DFT results

At the DFT (r2SCAN) level, Al2Ga2PAs3 (space group P-4m2, no. 115) ((001) biaxial strain, ε = -1%) shows a strain normal to the (001) plane of 0.896 %.

At the DFT (PBE) level, CoRhMoAl (space group Pmmm, no. 47) (7.5 GPa) shows a net moment of 0.17 μB per atom.

At the CHGNet 0.3.0 (machine-learned potential) level, an atomically thin sheet of GaAuSeTe shows a mean in-plane Young's modulus of the sheet of 18.13 N/m.

According to hybrid DFT (HSE06), AgCuCs6O2 (space group P-6m2, no. 187) ((0001) biaxial strain, ε = -1.5%) (remark: doubtful: the differences between the cells may be largely numerical noise or rounding) has a theoretical smallest direct gap of 2.322 eV.